{"formula": "V2Ir5Pd", "sg": "Amm2", "xc": "DFT (r2SCAN)", "net magnetic moment μ [μB per atom]": 0.0}
{"formula": "tetragonal Ga4MnTi", "sg": "P4/mmm", "xc": "DFT (r2SCAN)", "net magnetic moment μ [μB per atom]": 0.0}
{"formula": "orthorhombic Ba5Sr3", "sg": "Pmm2", "xc": "DFT (r2SCAN)", "net magnetic moment μ [μB per atom]": 0.0}
{"formula": "triclinic LiNpO6V", "sg": "P-1", "xc": "DFT (r2SCAN)", "net magnetic moment μ [μB per atom]": 0.1}
{"formula": "K3CrNp3S8", "sg": "R-3m", "xc": "r²SCAN+rVV10", "net magnetic moment μ [μB per atom]": 0.9}
{"formula": "tetragonal AgInY6", "sg": "I4/mmm", "xc": "DFT (r2SCAN)", "net magnetic moment μ [μB per atom]": 0.0}
{"formula": "trigonal MnNb2O9Sr3", "sg": "P-3m1", "xc": "r²SCAN+U", "net magnetic moment μ [μB per atom]": 0.0}
{"formula": "monoclinic Br8In4K3", "sg": "C2/m", "xc": "r²SCAN+rVV10", "net magnetic moment μ [μB per atom]": 0.0}
{"formula": "triclinic O39Sr16V12", "sg": "P1", "xc": "r²SCAN+U", "net magnetic moment μ [μB per atom]": 0.0}
{"formula": "monoclinic CeSe3Tl3", "sg": "P21/m", "xc": "r²SCAN+rVV10", "net magnetic moment μ [μB per atom]": 0.0}
{"formula": "orthorhombic AlCo2ScY", "sg": "Imm2", "xc": "DFT (r2SCAN)", "net magnetic moment μ [μB per atom]": 0.0}
{"formula": "tetragonal Nb2V", "sg": "I4/mmm", "xc": "DFT (r2SCAN)", "net magnetic moment μ [μB per atom]": 0.0}